reaction Co(CH3CH(CH2)NC(CH3)NCH(CH3)CH3)(iPr-amd)* → Co(iPr-amd)* + CH3CH(CH2)NC(CH3)NCH(CH3)CH3* on Co(0001), iPr-amd: N,N'-diisopropylacetamidinate / optB88-vdW//rev-vdW-DF2 (remark: the same calculation in rev-vdW-DF2 missed its lab check; the barrier may be far too high, as the path may not begin at the reactant's lowest pose; no saddle was found on the path) / barrier along the proposed path, relative to the adsorbed reactant: 1.19 eV
amorphous InGaZnO4 (cooled at 3 K/ps), O atom (bonded to 1 In and 2 Ga; to 1 In, 2 Ga and 1 Zn without the defect; 2.57 Å from the defect) at an O vacancy holding one H (charge -1; as H on metal; the missing O was bonded to 2 Ga and 2 Zn; nearest metals Zn at 1.3 Å, Zn at 1.6 Å, Ga at 2.3 Å, In at 2.8 Å and Ga at 3.2 Å) / r2SCAN meta-GGA (remark: such values missed their lab check; a learned potential made the glass; it may ionize in a larger cell; metals trap two of the electrons, and in HSE06 such forms are almost never as stable as charge +1; the sign means little, as η is near 1) / ¹⁷O quadrupole coupling constant (C_Q): -3.97 MHz / quadrupolar asymmetry: 0.94
freestanding (101)-oriented HfO2 thin film 8 cation layers thick, cut from the ferroelectric orthorhombic Pca2_1 phase, polar axis along c, 5 H2O adsorbed on each surface per 36 Å² cell / r²SCAN+rVV10 (remark: not checked against measurements; it may have no barrier to the lower form; only metastable) / average metal–oxygen bond distance for O bonded to 3 cations at the positively poled surface: 2.08 angstrom / avg. Bader charge of O (CN = 3, +P surface): -1.32 e / mean M–(μ_1-OH) distance on the P+ side: 2.09 angstrom / mean Bader charge on OH bonded to 1 cation at the positive polar face: -0.69 e / average cation–OH bond length for 2-fold coordinated OH on the positive polar surface: 2.13 angstrom / average Bader charge qB of OH bridging 2 cations on the positively polarised face: -0.68 e
*H2O + *I → *HI + *OH on Mo(111) / rev-vdW-DF2 (remark: not checked against measurements) / reaction energy at infinite separation of the adsorbed species: 1.36 eV
the reaction NH3* → NH2* + H* on Ru(0001) precovered with 5.9 NH per nm², 1.02 nm² cell / rev-vdW-DF2 (remark: this method missed its lab check on clean surfaces' barriers; the layer rearranges into a lower form than its reference) / reverse activation barrier from the separately adsorbed products: 1.36 eV
Br adsorbed on clean Si(100)-p(2×2) with tilted dimers, 8.5 atoms/nm², removal of one surface atom as SiBr3(g), 1.18 nm² surface cell / r²SCAN+rVV10 (remark: not checked against measurements; a rebuilt layer, which a real surface needn't reach; an upper bound) / minimum removal energy over the sites sampled, any ligands coming from the surface: 2.33 eV
isolated neutral Mg–Al atom pair, zero of energy at infinitely separated atoms, lowest electronic state obtained / scalar-relativistic LDA (remark: not checked against measurements) / interaction energy at a separation of 0.8 Å: 98.86 eV / interaction energy at a separation of 0.9 Å: 62.74 eV / interaction energy at a separation of 1 Å: 41.90 eV / interaction energy at a separation of 1.1 Å: 29.32 eV / interaction energy at a separation of 1.2 Å: 21.30 eV / interaction energy at a separation of 1.3 Å: 15.84 eV
Al-doped rutile TiO2 with 2 Al replacing Ti and 1 O vacancy per 16 formula units, lowest arrangement found, (110) film at -1% biaxial strain, space group Fmm2, the ideal rutile cell's axes a ≤ b, single domain at 0 K and fixed strain / r²SCAN+rVV10 with PBEsol's Born charges and ε∞ (remark: this method missed its lab check; the rutile cell can't hold a distortion that may lower it; functionals disagree on how polar it is; for one orientation of the dopants; the cell is polar, so this may be a frozen ferroelectric's response; undoped rutile TiO2 comes out much too soft) / average static permittivity ⟨εs⟩: 114 / out-of-plane static dielectric constant: 105 / zero-frequency relative permittivity along a: 74.2 / static permittivity in the b direction: 74.2 / total (ionic + electronic) dielectric constant in the c direction: 192
hafnon (HfSiO4), substitutional arsenic on the hafnium site (As_Hf) / r2SCAN meta-GGA / nearest-neighbour As–O distance, charge state -3: 2.13 angstrom / distance of the As atom from the lattice site, charge -3: 0.24 angstrom
isolated neutral He–Os atom pair, lowest-lying state found, unrestricted orbitals / scalar-relativistic LDA (remark: unlike r2SCAN's) / difference between the numbers of majority- and minority-spin electrons at 0.35 Å: 2 / difference between the numbers of majority- and minority-spin electrons at 0.4 Å: 2 / difference between the numbers of majority- and minority-spin electrons at 0.45 Å: 2 / difference between the numbers of majority- and minority-spin electrons at 0.5 Å: 2 / difference between the numbers of majority- and minority-spin electrons at 0.6 Å: 2 / difference between the numbers of majority- and minority-spin electrons at 0.7 Å: 2
bare TiN(100), full inhibitor layer of acetylacetone (enol) (bound by Hacac → C5H7O2* + ½ H2), 1.78 nm² cell, 3.4 molecules per nm² / r²SCAN+rVV10 (remark: its electronic state is in doubt) / work function: 2.56 eV
NaCl-type GaN with magnesium substituting for 6.25% of the cations and charge-balancing vacancies at 2.08% of the nitrogen positions, relaxed lattice parameters and positions (zero stress), one Ga45Mg3N47 SQS, no configurational averaging / r²SCAN+rVV10 (remark: the same calculation in HSE06 missed its lab check) / calculated energy band gap (counting any defect levels): 1.0 eV
amorphous phase of In-Ga-Zn-O with 3:1:1 cation stoichiometry, Ga atom (bonded to 4 O; 2.98 Å from the defect) at interstitial H (charge -1; as H on metal; nearest metals Zn at 1.7 Å, In at 1.9 Å, Zn at 2.5 Å, Ga at 3.0 Å and In at 3.1 Å) / HSE06 on r²SCAN geometries (remark: such values missed their lab check; a learned potential made the glass; usually not the lowest form at this charge) / ⁷¹Ga quadrupolar coupling constant C_Q: 11.8 MHz
freestanding (011)-oriented ZrO2 thin film 8 cation layers thick, cut from the ferroelectric orthorhombic Pca2_1 phase, c as the polar axis, H⁺ adsorbed on the negative surface and O exchanged for N on the positive surface, 1 of each per cell of area 38 Å² / one-shot HSE06 on r²SCAN+rVV10 orbitals and geometries (remark: this method missed its lab check; sensitive to the arrangement of H; the k-mesh can miss a band edge) / ionization energy (IE) from the bulk VBM at the face with positive polarization charge: 7.04 eV / IP (bulk VBM, P⁻ surface): 6.83 eV
SiFI(a) → SiI(a) + F(a) on NiSi(111)-Ni/Si / optB88-vdW//rev-vdW-DF2 (remark: not checked against measurements; the surface itself rearranges; an adsorbate has partly split) / reaction energy at infinite separation of the adsorbed species: -0.74 eV
am-SiO2 with a surface OH concentration of 4.1 per nm², surface O atom (bonded to Si, and to Si of the adsorbate; 0.4 Å below the adsorbate-free surface's top heavy atom) beside the adsorbed product of the step O-H* + Si2Cl6 → O-Si(SiCl3)Cl2* + HCl (SiCl3 = trichlorosilyl), adsorption density 0.69 nm⁻² / r²SCAN+rVV10 (remark: one small patch, and a learned potential made the glass; the surface is metastable, as it has a lower form; the product may have lower forms) / bonded O–Si distance: 1.62 angstrom / bond length between surface O and adsorbate Si: 1.61 angstrom
amorphous phase of In-Ga-Zn-O with 4:1:1 cation stoichiometry, O atom (bonded to 2 In and 2 Zn; 3.29 Å from the defect) at an O vacancy (charge 0; the missing O was bonded to 3 In; nearest metals In at 1.5 Å, In at 1.9 Å, In at 2.9 Å, In at 3.5 Å and In at 3.7 Å) / HSE06 on r²SCAN geometries (remark: such values missed their lab check; a learned potential made the glass; the structure isn't a minimum in HSE06) / ¹⁷O quadrupole coupling constant (C_Q): 1.40 MHz
RuCl4* + AlCl2* → AlCl3* + RuCl3* on RuAl(100) (Al termination) / harmonic transition-state theory on RPBE//rev-vdW-DF2 (remark: a bond is so stretched that an adsorbate may be little more than its pieces; the saddle is only one stage's, and another may be higher; DFT didn't follow the whole path) / log10 of the reverse rate constant in s⁻¹ at 300 °C, per site at unit coverages: 0.0
gaseous NH2I, name: iodoamine / ωB97M-V//ωB97X-D3(BJ) / I 5p AO contribution to the ionized MO (vertical ionization): 72 % / N 2p AO contribution to the ionized MO (vertical ionization): 24 % / RMS radius of the orbital vacated by vertical ionization: 1.7 angstrom
methyl-terminated OSG (SiCOH) with Me/Si ≈ 0.67 (Si27C18O45H54 cell), reaction Si-O + H2O → Si-OH + H-O of one molecule with one Si-O bond, a single typical 1.61 Å bond between the attacked Si (bound to 4 O) and the leaving O (bound to 2 Si, bond angle 145°) / PBE0-D3(BJ) on r²SCAN+rVV10 geometries (remark: the same calculation in r2SCAN+rVV10 missed its lab check on reaction energies; the glass is a bond-switching model) / overall reaction energy from the free gas molecule and guest-free glass to the product (negative if downhill): 0.09 eV
Br-for-Se substitution in a freestanding 2H-phase MoSe2 monolayer / r²SCAN+rVV10 (remark: a lower bound, as the guest's own compounds aren't counted; not checked against measurements) / defect formation energy in the neutral charge state, Mo-rich limit, elemental solid Br reference: 0.37 eV / defect formation energy in the neutral charge state, Se-rich limit, elemental solid Br reference: 1.39 eV
pristine Ir(111) surface, reaction WCl5 → WCl4* + Cl* (dissociative adsorption), 1.02 nm² surface cell / r²SCAN+rVV10 / R(W-Cl) in the transition-state geometry, bond broken: 3.01 angstrom / minimum possible magnitude of the imaginary frequency at the saddle point: 76 cm^-1
GaN, vacancy–vacancy defect pair (Vac_Ga–Vac_N), net spin moment: 1 μB for charge -1, 0 μB for charge -2 / HSE06 hybrid DFT (remark: such values missed their lab check) / Franck–Condon energy EFC in final charge state -1, from the ground-state geometry of initial charge state -2: 0.54 eV / Huang–Rhys factor for lattice relaxation after the charge-state change -2 → -1, evaluated in charge state -1: 13 / effective harmonic phonon energy of the q = -1 potential energy curve in the -1/-2 configuration coordinate diagram: 35 meV / Franck–Condon energy EFC in final charge state -2, from the ground-state geometry of initial charge state -1: 0.65 eV / Huang–Rhys factor for lattice relaxation after the charge-state change -1 → -2, evaluated in charge state -2: 15 / effective harmonic phonon energy of the q = -2 potential energy curve in the -1/-2 configuration coordinate diagram: 39 meV
amorphous phase of In-Ga-Zn-O with 2:1:1 cation stoichiometry, O atom (bonded to 3 In and 1 Zn; 3.19 Å from the defect) at an O vacancy holding one H (charge -1; as H on metal; the missing O was bonded to 1 Ga and 2 Zn; nearest metals Zn at 1.6 Å, Ga at 1.6 Å, Zn at 2.2 Å, Zn at 2.6 Å and In at 3.3 Å) / LAK on r²SCAN geometries (remark: such values missed their lab check; a learned potential made the glass; the structure isn't a minimum in HSE06; it may ionize in a larger cell; metals trap two of the electrons, and in HSE06 such forms are almost never as stable as charge +1) / ¹⁷O quadrupole coupling constant (C_Q): 4.43 MHz